[DFT (r2SCAN)] Ru [P63/mmc], H-N pair (interstitial H and interstitial N), 96-site supercell, 4.72 Å apart, sharing no host neighbours, H beside 6 Ru, N beside 6 Ru (remark: not checked against measurements): binding energy (positive for attraction) = -0.029 eV